Simulation summary

[RPBE ΔSCF on r2SCAN+rVV10 geometries] TiSi₂(001) (Strukturbericht C54, clean surface), surface Ti atom (bonded to 8 Si, and to Cl of the adsorbate; 0.1 Å above the adsorbate-free surface's top heavy atom; one of 2 alike) beside intact adsorbed ZrCl4, adsorbate coverage of 0.64 per nm² (remark: its lab check passed, but had no case like this; the thin slab distorts; the surface is metastable, as it has a lower form; partly dissociated, with a bond stretched by over 18%; its calibration, in a metal, may not carry over): Ti 2p3/2 core-level binding energy relative to EF (calibrated against one experimental peak) = 454.08 eV